We ran r2SCAN+rVV10 on polar orthorhombic (Pca21) ZrO2 with N on 3.12% of the anion sites and compensating vacancies on 1.56% of the O sites ((001) film at -2% biaxial strain, Zr32O61N2 cell) and found that its average dynamical charge of Zr, Born (transverse) is 5.34 e, its average dynamical charge of O, Born (transverse) is -2.70 e and its average dynamical charge of N, Born (transverse) is -3.21 e.
When tetragonal P42/nmc ZrO₂ (clamped to the polar phase's (111) plane at -1% biaxial strain, in its own lowest orientation) is calculated with r2SCAN+rVV10, the average dynamical charge of Zr, Born (transverse) is 5.45 e and the average dynamical charge of O, Born (transverse) is -2.73 e.
When polar orthorhombic (Pca21) ZrO2 with uncompensated vacancies on 6.25% of the O sites (stress-free, Zr32O60 cell) is calculated with r2SCAN+rVV10, the average dynamical charge of Zr, Born (transverse) is 5.20 e and the average dynamical charge of O, Born (transverse) is -2.77 e.
We ran r2SCAN+rVV10 on the tetragonal P42/nmc phase of ZrO₂ with 3.12% of the O sublattice left vacant without charge compensation (stress-free, Zr32O62 cell) and found that its average dynamical charge of Zr, Born (transverse) is 5.36 e and its average dynamical charge of O, Born (transverse) is -2.77 e.
When monoclinic (P21/c) ZrO2 with Se on 6.25% of the anion sites (stress-free, Zr32O60Se4 cell) is calculated with r2SCAN+rVV10, the average dynamical charge of Zr, Born (transverse) is 5.35 e, the average dynamical charge of O, Born (transverse) is -2.72 e and the average dynamical charge of Se, Born (transverse) is -1.97 e.
We ran r2SCAN+rVV10 on substoichiometric polar Pca2_1 ZrO₂ with uncompensated oxygen vacancies occupying 3.12% of the O sublattice ((111) film at 0% biaxial strain, Zr32O62 cell) and found that its average dynamical charge of Zr, Born (transverse) is 5.29 e and its average dynamical charge of O, Born (transverse) is -2.73 e.
We ran r2SCAN+rVV10 on polar orthorhombic (Pca21) ZrO2 with uncompensated vacancies on 1.56% of the O sites ((001) film at 0% biaxial strain, Zr32O63 cell) and found that its average dynamical charge of Zr, Born (transverse) is 5.34 e and its average dynamical charge of O, Born (transverse) is -2.71 e.
When tetragonal (P42/nmc) ZrO2 with Se on 1.56% of the anion sites (stress-free, Zr32O63Se cell) is calculated with r2SCAN+rVV10 (remark: the tetragonal cell is distorted, and is tetragonal only on average; the cell is held, and may deform if free), the average dynamical charge of Zr, Born (transverse) is 5.43 e, the average dynamical charge of O, Born (transverse) is -2.73 e and the average dynamical charge of Se, Born (transverse) is -1.85 e.
We ran r2SCAN+rVV10 on polar orthorhombic (Pca21) ZrO2 with S on 3.12% of the anion sites (stress-free, Zr32O62S2 cell) and found that its average dynamical charge of Zr, Born (transverse) is 5.37 e, its average dynamical charge of O, Born (transverse) is -2.71 e and its average dynamical charge of S, Born (transverse) is -2.00 e.